Computed values

glassy As2Se3, reaction Se-Se + H2 → Se-H + H-Se of one molecule with one Se-Se bond, at one 2.37 Å bond picked as typical, with the attacked Se bonded to 1 Se and 1 As, and the leaving Se to 1 Se and 1 As at an angle of 101° to the bond, in the product by r²SCAN+rVV10 (remark: a learned potential made the glass) → Se···Se separation between the attacked centre and the departing atom 3.65 Å, distance between the attacked Se and the attacking H of the molecule 1.48 Å, r(attacking H···transferred H) 3.09 Å, leaving Se–transferred H separation 1.49 Å